Computed values

Calculations on H_i defect in amorphous In-Hf oxide, cation ratio In:Hf = 5:1 (155-atom supercell, sample 2, E_F at the CBM, referenced to ½H₂) with r2SCAN (remark: a learned potential made the glass; the activation energy is too high, to judge by measurements on In-Ga-Zn oxides) yield an E_f + E_m (lowest formation energy, long-range migration barrier), q = +1 of 0.14 eV.

With HSE06, we obtain for H_i defect in amorphous In-Ga oxide, cation ratio In:Ga = 3:1 (180-atom supercell, sample 5, E_F at the CBM, referenced to ½H₂) (remark: a learned potential made the glass; the activation energy is too high, to judge by measurements) an E_f + E_m (lowest formation energy, long-range migration barrier), q = +1 of 0.17 eV.

With r2SCAN, we obtain for interstitial H in a non-crystalline In-Ga-Zn mixed oxide (In:Ga:Zn = 4:2:3 by moles of metal) (averaged over samples, E_F at the CBM, relative to ½H₂) (remark: a learned potential made the glass; the activation energy is too high, to judge by measurements) an E_f + E_m (lowest formation energy, long-range migration barrier), q = +1 of -0.04 eV.

With HSE06 (relaxed in HSE06), we obtain for H_i defect in amorphous In-Si oxide, cation ratio In:Si = 5:1 (155-atom supercell, sample 6, E_F at the CBM, referenced to ½H₂) (remark: a learned potential made the glass; the activation energy is too high, to judge by measurements on In-Ga-Zn oxides) an E_f + E_m (lowest formation energy, long-range migration barrier), q = +1 of 0.18 eV.

With HSE06, we obtain for interstitial H in amorphous Sn-Zn oxide (Sn:Zn = 1:2) (154-atom sample no. 2, Fermi level at the conduction band minimum, against ½H2) (remark: a learned potential made the glass; the activation energy is too high, to judge by measurements on In-Ga-Zn oxides) an E_f + E_m (lowest formation energy, long-range migration barrier), q = +1 of 0.08 eV.

With HSE06 (relaxed in HSE06), we obtain for H interstitial in amorphous InGaZnO₄ (cooling rate 3 K/ps) (168-atom supercell, sample 2, E_F at the CBM, referenced to ½H₂) (remark: a learned potential made the glass; the activation energy is too high, to judge by measurements) an E_f + E_m (lowest formation energy, long-range migration barrier), q = +1 of 0.39 eV.

Calculations on H_i defect in amorphous Sn-Zn oxide, cation ratio Sn:Zn = 1:1 (averaged over samples, E_F at the CBM, relative to ½H₂) with HSE06 (remark: a learned potential made the glass; the activation energy is too high, to judge by measurements on In-Ga-Zn oxides) yield an E_f + E_m (lowest formation energy, long-range migration barrier), q = +1 of 0.02 eV.

Calculations on H_i defect in amorphous In-Ge oxide, cation ratio In:Ge = 5:1 (155-atom supercell, sample 5, E_F at the CBM, referenced to ½H₂) with HISS (remark: a learned potential made the glass; the activation energy is too high, to judge by measurements on In-Ga-Zn oxides) yield an E_f + E_m (lowest formation energy, long-range migration barrier), q = +1 of 0.09 eV.

Calculations on H_i defect in amorphous In-Ga oxide, cation ratio In:Ga = 1:5 (180-atom supercell, sample 3, E_F at the CBM, referenced to ½H₂) with r2SCAN (remark: a learned potential made the glass; the activation energy is too high, to judge by measurements) yield an E_f + E_m (lowest formation energy, long-range migration barrier), q = +1 of 0.36 eV.